* zinc metatitanate (ZnTiO₃) [#2]: DFT-LDA calculated electronic band gap 3.17 eV [experiment: ZnTiO3 (R-3): band gap = 3.1 eV]
* Ni₅InP [#123]: vdW-DF2 electronic density of states near the Fermi level (within about 0.4 eV) 0.404 states/eV per atom
* W2MoSe2Te4 [P-6m2], neutral W-on-Te antisite (site 2 of 2), 36-atom cell, from the pure elements: PET-OMat-S (machine-learned potential) (remark: doubtful: it includes the strain energy of another functional's geometry) formation enthalpy 4.38 eV
* TaSSe, neutral S vacancy in a sheet, 36-atom cell, from the pure elements: PET-MAD-S 1.6 (machine-learned potential) formation enthalpy 3.00 eV
* Al₆N₄PSb [#8], neutral missing Al atom (site 2 of 6), 24-atom cell, from the pure elements: SevenNet-0 (machine-learned potential) formation enthalpy 1.52 eV
* Pd6Ge2Sb [P31m], Pb substituting for Sb, 1 in 6: r2SCAN meta-GGA a 7.042 Å, c-axis length 3.346 Å, mean distance between the dopant and its 9 nearest neighbours 2.742 Å, lattice volume change on a per-atom basis 0.461 %
* Ti₃Sn₂N₅ [#12], (100) surface, 5.0 Å film: r2SCAN meta-GGA E_vac − E_F 3.78 eV
* FeAlGe [#129], (001) surface, 10.9 Å film: r2SCAN meta-GGA average nearest-neighbor distance ⟨d_NN⟩ 2.420 Å, film thickness t from the outermost nuclear positions 8.396 Å, minimum distance between any two atoms 2.387 Å
* anatase (titanium(IV) oxide), neutral missing Ti atom, 30-atom cell, O-rich: DFT (PBEsol) formation enthalpy 6.28 eV
* Mg₂Zn₃S₄Te [#160], (11-20) surface, 3.9 Å film: HSE06 hybrid DFT E_surf 0.24 J m⁻²
* KCaSbI6 [P312]: DFT (PBEsol) calculated smallest valence-to-conduction band gap at the same k-point 2.486 eV
* CaLaAsSe [#160], (11-20) surface, 10.7 Å film: r2SCAN meta-GGA VBM depth below vacuum 3.81 eV